First-principles data

tetragonal ZrSnTe (space group P4/nmm) was studied in DFT-r2SCAN, where its unscreened plasma energy of free electrons equals 2.29 eV, its least unscreened plasma energy over polarisations equals 0.81 eV, its lowest plasmon equals 17.27 eV, its sunlight absorbed by an opaque piece equals 52 %, its daylight through a 10 nm film equals 22 % and its width of hyperbolic range equals 0.41 eV.